## Si vacancy near the interface of SiO2 on 4H-SiC(11-20), 2.2 Å into the 4H-SiC from interface 2, at a site bonded to 4 C
TASK results
remark: one site in one model; the defect moves or rebonds away from this site; includes a wider rearrangement of the stack; the same calculation in HSE06 missed its lab check
transition level above valence band of 4H-SiC (+2/+1): 0.93 eV
transition level above valence band of 4H-SiC (+1/-1): 2.16 eV
transition level above valence band of 4H-SiC (-1/-2): 2.88 eV